First-principles data

At the DFT (PBE) level, NaTl-type LiCd [Fd-3m] shows a ΔHf of -0.3 eV per atom.
At the DFT (r2SCAN) level, Sr2AuIn7 [P4mm] shows a ΔHf of -0.5 eV per atom.
At the DFT (r2SCAN) level, Mn3As2 [P4/nmm, no. 129] shows a ΔHf of -0.3 eV per atom.
According to r2SCAN+U, FeLaO4 [Cmc2_1, no. 36] has a ΔHf of -2.2 eV per atom.
Measurements on Na2C2 (I41/acd) find a formation enthalpy of 17.16 kJ/mol (298 K). At the DFT (r2SCAN) level, Na2C2 [P4_2/mnm, no. 136] shows a ΔHf of 0.2 eV per atom.
According to DFT (PBE), Sc5CuAs3 [P63/mcm] has a ΔHf of -0.9 eV per atom.
At the DFT (PBE) level, PtPdTl2F6 [Fm-3m, no. 225] shows a ΔHf of -1.3 eV per atom.
At the DFT (r2SCAN) level, NiMnThSi2 [P4_2/mmc, no. 131] shows a ΔHf of -0.7 eV per atom.